First-principles data

Crystal; Space group; Functional; abs. cross section per particle volume (small sphere in water, 400–700 nm) [μm²/μm³]; abs. cross section per particle volume (small sphere in water, 700–1350 nm) [μm²/μm³]
Y3Mg4Ni4; Immm, #71; r²SCAN; 18; 4.6
FeRuSi2; Pmma, #51; r²SCAN; 10; 7.0
YPd9Zn2; P4/mmm, #123; r²SCAN; 15; 6.4
ErAuPb; F-43m, #216; r²SCAN; 12; 2.0
SrRh2Ga2; P4/nmm; r²SCAN; 21; 4.9
Zr2TiNi2; Immm, #71; r²SCAN; 15; 4.4
CaLaMg2Ge2; P-3m1; r²SCAN; 13; 5.5
Pd6Ag5Zn; Cmmm; r²SCAN; 21; 6.8
ErAgGe; P-62m, #189; r²SCAN; 11; 3.7
Ag7Al2; P-3m1; r²SCAN; 31; 0.66
Sr2NiAs2; C2/m, #12; r²SCAN; 19; 6.5
Au3GaSn; P21/m; r²SCAN; 15; 3.1
Ag7Zn5In; Imm2, #44; r²SCAN; 10; 2.5
Ti4InAlN2; P-6m2, #187; r²SCAN; 14; 5.5
Pd6Ge2Sb; P-62m, #189; r²SCAN; 18; 5.4
Y2AgAu3; P4mm, #99; r²SCAN; 17; 6.2
Ti2SiAs3; P-4m2; r²SCAN; 7.9; 3.6
Pd7Al2Sn; I4/mmm; r²SCAN; 19; 4.2
MgNi2Sn2; Pmmn; r²SCAN; 18; 5.7
Ta3Mn2Rh; P4/mmm; r²SCAN; 8.7; 4.3
NbRhGe; Pnma, #62; r²SCAN; 12; 3.3
TiPd4Zn2Sn; P4/mmm; r²SCAN; 16; 5.8
Mg6GaAl; Amm2, #38; r²SCAN; 4.8; 1.4
Sr2Au2BiP; P-6m2, #187; r²SCAN+rVV10; 12; 2.7
La3Rh3Sn; Cmcm; r²SCAN; 14; 6.1
Y2Ir6B; Fm-3m; r²SCAN; 11; 5.9
SrIrGa2; R-3m, #166; r²SCAN; 19; 4.5
MnPd5Ag2; I4/mmm, #139; r²SCAN; 17; 4.7
TaIrZn; P-62m, #189; r²SCAN; 9.5; 4.3
YMgSc4Se8; R3m, #160; r²SCAN+rVV10; 2.2; 1.7
CaPd2Pt; R-3m, #166; r²SCAN; 19; 4.6
Pd3AgB; Amm2, #38; r²SCAN; 23; 6.7